First-principles data

[r²SCAN] VPdPtAu in P4mm: nearest neighbours (V–Pt) = 2.65 Å, nearest neighbours (V–Pd) = 2.69 Å, nearest neighbours (Au–Au) = 2.78 Å
[r²SCAN+rVV10] CsFeP2S7 in C2: nearest neighbours (P–S) = 2.01 Å, nearest neighbours (Fe–S) = 2.44 Å, nearest neighbours (Cs–S) = 3.50 Å
[r²SCAN] SrBe2As2 in P-3m1: nearest neighbours (Be–As) = 2.33 Å, nearest neighbours (Sr–As) = 3.08 Å
[r²SCAN] Sc6SiTe3Se2 in C2/m: nearest neighbours (Sc–Si) = 2.61 Å, nearest neighbours (Sc–Se) = 2.76 Å, nearest neighbours (Sc–Te) = 2.95 Å
[r²SCAN] YPd7Si2 in I4/mmm: nearest neighbours (Pd–Si) = 2.42 Å, nearest neighbours (Y–Pd) = 2.83 Å
[r²SCAN+U] chiolite-type Na5Fe3F14 in P4/mnc: nearest neighbours (Fe–F) = 1.91 Å, nearest neighbours (Na–F) = 2.26 Å
[r²SCAN] CeGeO in I4/mmm: nearest neighbours (Ce–O) = 2.34 Å, nearest neighbours (Ge–Ge) = 2.82 Å
[r²SCAN+rVV10] Ba2GeS5 in Cm: nearest neighbours (S–S) = 2.08 Å, nearest neighbours (Ge–S) = 2.19 Å, nearest neighbours (Ba–S) = 3.20 Å
[r²SCAN] TiV3Fe4 in P4/mmm: nearest neighbours (V–Fe) = 2.52 Å, nearest neighbours (Ti–Fe) = 2.62 Å
[r²SCAN+U] NaMgCo2F8 in Cmmm: nearest neighbours (Co–F) = 1.91 Å, nearest neighbours (Mg–F) = 1.97 Å, nearest neighbours (Na–F) = 2.18 Å
[r²SCAN] Mg2Pt3Zn2 in C2/m: nearest neighbours (Pt–Zn) = 2.49 Å, nearest neighbours (Mg–Pt) = 2.62 Å
[r²SCAN] Sr2InRh3O8 in R3m: nearest neighbours (Rh–O) = 2.03 Å, nearest neighbours (In–O) = 2.09 Å, nearest neighbours (Sr–O) = 2.26 Å
[r²SCAN] Y2ScIn in P21/m: nearest neighbours (Sc–In) = 2.98 Å, nearest neighbours (Y–In) = 3.15 Å
[r²SCAN+rVV10] Rb6CaTe4 in P63mc: nearest neighbours (Ca–Te) = 3.03 Å, nearest neighbours (Rb–Te) = 3.56 Å
[r²SCAN] AgZn4In in F-43m: nearest neighbours (Zn–Zn) = 2.58 Å, nearest neighbours (Ag–Zn) = 3.04 Å, nearest neighbours (Zn–In) = 3.04 Å
[r²SCAN] PdAu14As in Amm2: nearest neighbours (Au–Au) = 2.84 Å, nearest neighbours (Pd–As) = 2.86 Å
[r²SCAN] CaHfNi4Si4 in P4/mmm: nearest neighbours (Ni–Si) = 2.25 Å, nearest neighbours (Hf–Si) = 2.96 Å, nearest neighbours (Ca–Si) = 3.00 Å
[r²SCAN+rVV10] RbTl4I5 in Immm: nearest neighbours (Tl–I) = 3.47 Å, nearest neighbours (Rb–I) = 3.51 Å
[r²SCAN+rVV10] Sr3Ga2Sb4 in C2/c: nearest neighbours (Ga–Sb) = 2.65 Å, nearest neighbours (Sr–Sb) = 3.24 Å
[r²SCAN] NiPdS2 in P-4m2: nearest neighbours (Ni–S) = 2.20 Å, nearest neighbours (Pd–S) = 2.32 Å
[r²SCAN+U] BiCrSbO6 in P42nm: nearest neighbours (Cr–O) = 1.98 Å, nearest neighbours (Sb–O) = 1.99 Å, nearest neighbours (Bi–O) = 2.19 Å
[r²SCAN] ScPd4Sn in C2/m: nearest neighbours (Pd–Sn) = 2.76 Å, nearest neighbours (Sc–Pd) = 2.76 Å
[r²SCAN+rVV10] Rb2CaCd2Te4 in C2/m: nearest neighbours (Cd–Te) = 2.76 Å, nearest neighbours (Ca–Te) = 3.16 Å, nearest neighbours (Rb–Te) = 3.73 Å
[r²SCAN] Sc5Ru4Zn in P4/mmm: nearest neighbours (Sc–Ru) = 2.70 Å, nearest neighbours (Sc–Zn) = 2.91 Å
[r²SCAN] CuNiSbSe3 in P212121: nearest neighbours (Ni–Se) = 2.33 Å, nearest neighbours (Cu–Se) = 2.38 Å, nearest neighbours (Sb–Se) = 2.64 Å
[r²SCAN+rVV10] Cs2LiPS4 in Fddd: nearest neighbours (P–S) = 2.05 Å, nearest neighbours (Li–S) = 2.38 Å, nearest neighbours (Cs–S) = 3.47 Å
[r²SCAN] Y2RhZn in P4/mmm: nearest neighbours (Y–Rh) = 2.97 Å, nearest neighbours (Y–Zn) = 3.08 Å
[r²SCAN] Sc8Ru2Au in Imm2: nearest neighbours (Sc–Ru) = 2.57 Å, nearest neighbours (Sc–Au) = 2.68 Å
[r²SCAN] Na2CdPb in F-43m: nearest neighbours (Na–Cd) = 3.19 Å, nearest neighbours (Na–Na) = 3.19 Å, nearest neighbours (Na–Pb) = 3.19 Å
[r²SCAN] Pd7Ge in Fm-3m: nearest neighbours (Pd–Ge) = 2.76 Å, nearest neighbours (Pd–Pd) = 2.76 Å
[r²SCAN+rVV10] C22H24Cl2Cu2F2N4O12 in P-1: nearest neighbours (H–O) = 0.98 Å, nearest neighbours (H–C) = 1.09 Å, nearest neighbours (N–C) = 1.28 Å, nearest neighbours (C–O) = 1.31 Å, nearest neighbours (C–F) = 1.36 Å, nearest neighbours (C–C) = 1.38 Å
[r²SCAN] Mg3Ga2 in R-3c: nearest neighbours (Ga–Ga) = 2.68 Å, nearest neighbours (Mg–Ga) = 2.76 Å